Calculated properties

r2SCAN predicts that Am6VO12 in R-3 has a magnetization M of 1.84 μ_B/atom.

r2SCAN+U predicts that CaV₂O₄ (calcium vanadium oxide) in P2₁/m, monoclinic has a magnetization M of 0.00 μ_B/atom.